Simulation summary

Boltzmann transport at a constant relaxation time (r2SCAN's bands fitted to HSE06's, with spin-orbit coupling) predicts that 2H-WTe2 (space group P63/mmc) (temperature: 600, bands: hse06, doping: 19) has a thermoelectric power from the band structure alone for 10¹⁹ holes/cm³ at 600 K of 355 uV/K, a hole inertial (conductivity) effective mass at 600 K for p = 10¹⁹ cm⁻³ of 0.52 mₑ, a p-type complexity factor Nv*K* at 600 K and p = 10¹⁹ cm⁻³ of 1.9, a p-type power factor maximised over carrier concentration at 600 K for a 10 fs scattering time of 13.9 μW/(cm K²), a best-axis power factor S²σ at optimal hole doping at 600 K for a relaxation time of 10 fs of 20.0 μW/(cm K²) and a p-type power factor anisotropy at 600 K (best-axis peak over worst-axis value at the same doping) of 10.4.
G0W0 from r2SCAN gives orthorhombic MgAlSiP3 (space group C222) a calculated min. direct gap (G0W0, incl. SOC) of 2.26 eV and a calculated G0W0+SOC direct–fundamental gap difference of 0.00 eV.